Computed values

Crystal & Space group & Case & Method & Calculated band gap [eV] \\
\hline
W7Mo & P-4m2 & +2% uniaxial strain along [110], other dimensions held & TPSS & 0.00 \\
MgSnO2 & P4mm & - & PBE0@PBE & 2.92 \\
α-NaS & - & external pressure of 0.5 GPa & GLLB-SC & 2.13 \\
OsSe2 & Pnnm & - & HSEsol & 0.97 \\
ZnSnO2 & P4mm & - & revPBE+D3(BJ) & 1.55 \\
Nb$_{2}$SSe$_{3}$ & P3m1 & - & optB88-vdW & 0.00 \\
KSn2AsBr2 & P-6m2 & - & PW91 & 0.00 \\
calcite CaCO$_{3}$ & - & - & HSE06@PBE & 7.19 \\
Hf$_{3}$TiO$_{8}$ & P-43m & - & B3LYP & 5.37 \\
Ca2NH & P-3m1 & -3% uniaxial strain along [0001] & r²SCAN & 1.81 \\
Ba$_{2}$HfZrO$_{6}$ & Fm-3m & - & GGA-PBE & 3.46 \\
Sb$_{4}$SSe$_{3}$Te$_{2}$ & - & ultrathin sheet & PBE0@PBE & 1.39 \\
Sr$_{2}$CaGa$_{3}$Ge$_{3}$H$_{3}$ & R3 & - & HSE03 & 0.82 \\
NbZrCN & R3m & - & GGA-PBE & 0.00 \\
Hf$_{2}$TiO$_{6}$ & Immm & - & GGA-PBE & 1.64 \\
SbGaAl$_{6}$N$_{8}$ & Pm & - & PBE+D3(BJ) & 0.00 \\